First-principles data

Compound, Space group, System, Theory, Volume [Å³ per atom]
Pd₇In, I4/mmm, -3% uniaxial strain along [001], MACE-MPA-0 (machine-learned potential), 16.0
Pt7Pb, Fm-3m, -1% biaxial strain in the (110) plane, GFN1-xTB (tight binding), 17.7
In₂GeS, Pmn2₁, at 1.5 GPa, PET-OMat-S+D3(BJ) (machine-learned potential), 26.9
Tl₂SeCl₄Br₂, I4/mmm, -, PET-OMat-S (machine-learned potential), 30.5